Calculated properties

formula  system  functional  remark  result
bare NiSi(010), in the setting Pnma, whose b is the shortest axis  surface Si atom (bonded to 4 Ni and Si, and to O of the adsorbate; 0.1 Å above the adsorbate-free surface's top heavy atom) beside intact adsorbed acetic acid, coverage 0.89 per nm²  PBEsol ΔSCF on r2SCAN+rVV10 geometries  its lab check passed, but had no case like this; the thin slab distorts; the surface is metastable, as it has a lower form; at best metastable, as a reacted form is lower  EB(Si 2p3/2) (EF = 0, calibrated to one experimental line) 100.03 eV; Si 2p3/2 BE shift from the substrate signal 0.26 eV
hydroxylated α-cristobalite SiO2(101) (single silanols, 4.9 OH/nm²)  Si atom (in C3H9O3Si; bonded to 3 O, and to O of the surface) of the adsorbed product of the step O-H* + SiPh(OMe)3 → O-Si(OMe)3* + C6H6, surface coverage 0.61 nm⁻²  r2SCAN ΔSCF on r2SCAN+rVV10 geometries  its lab check passed, but had no case like this; the product may have lower forms  Si 2p3/2 binding energy (referenced to the vacuum level of the adsorbate-free surface, calibrated to one measured line) 108.48 eV; Si 2p3/2 BE shift from the substrate signal -0.16 eV; initial-state contribution to the Si 2p3/2 core-level shift relative to the substrate peak -0.25 eV; screening component of the substrate-referenced silicon 2p3/2 binding-energy shift 0.09 eV